{"formula": "amorphous phase of Rh65Ta35", "case": "structure obtained by quenching the liquid", "xc": "PBEsol", "remark": "a learned potential made the glass", "minimum Ta–Ta pair distance r_min [Å]": 2.69, "Ta–Rh distance of closest approach [Å]": 2.33, "minimum Rh–Rh pair distance r_min [Å]": 2.53}
{"formula": "Cu", "sg": "Fm-3m", "case": "randomly placed Ta atoms on Cu sites, 2.9 per 100 lattice sites", "xc": "PBEsol", "smallest nearest-neighbour separation between tantalum atoms [Å]": 2.63, "closest Ta···Cu contact [Å]": 2.53, "smallest nearest-neighbour separation between copper atoms [Å]": 2.46}